Within PBEsol+D3, BeMgCd$_{2}$TeSe$_{3}$ [Cm] (remark: doubtful: it includes the strain energy of another functional's geometry) is found to have an energy of mixing ΔE$_{mix}$ (reference states: BeMgCd$_{2}$Te$_{4}$ and BeMgCd$_{2}$Se$_{4}$, both in space group P-42m) of 15.61 meV per atom.